{"compound": "all-amorphous Al₂O₃-on-InGaZnO₄ stack", "system": "added Fe atom (bonded to 5 O at 1.81 to 2.05 Å; 2.3 Å into the amorphous InGaZnO4 from the interface) at Fe on Ga's site with added H (charge +1; spin moment 5 μB; 1.6 Å into the amorphous InGaZnO4 from the interface) in a stack", "method": "HSE06", "remark": "one small model of the interface", "ground-state IAO charge of Fe [e]": 1.75}